## an isolated pair of neutral Mn and Ba atoms, lowest electronic state found, head-on collision, by centre-of-mass energy
scalar-relativistic Hartree-Fock results
remark: not checked against measurements
classical turning point at 3 eV: 2.388 angstrom
classical turning point at 10 eV: 1.844 angstrom
classical turning point at 30 eV: 1.453 angstrom
classical turning point at 100 eV: 1.121 angstrom
classical turning point at 300 eV: 0.871 angstrom
classical turning point at 1000 eV: 0.622 angstrom

## an isolated pair of neutral Mo and Pb atoms, lowest electronic state found, head-on collision, by centre-of-mass energy
scalar-relativistic LDA results
remark: not checked against measurements
classical turning point at 300 eV: 0.991 angstrom
classical turning point at 1000 eV: 0.744 angstrom
classical turning point at 3000 eV: 0.543 angstrom

## He + Kr system (two neutral atoms in free space), lowest state found, impact parameter b = 0, vs. Ecm
scalar-relativistic LDA results
remark: the same calculation in r2SCAN missed its lab check on noble gases' repulsion below 80 eV
classical turning point at 1 eV: 1.932 angstrom
classical turning point at 3 eV: 1.639 angstrom
classical turning point at 10 eV: 1.283 angstrom
classical turning point at 30 eV: 0.936 angstrom
classical turning point at 100 eV: 0.629 angstrom
classical turning point at 300 eV: 0.4188 angstrom

## Na + W system (two neutral atoms in free space), lowest state found, impact parameter b = 0, vs. Ecm
scalar-relativistic PBE0 results
remark: not checked against measurements; lacks spin-orbit coupling, which matters here
classical turning point at 1 eV: 2.103 angstrom
classical turning point at 3 eV: 1.891 angstrom
classical turning point at 10 eV: 1.577 angstrom
classical turning point at 30 eV: 1.284 angstrom
classical turning point at 100 eV: 0.988 angstrom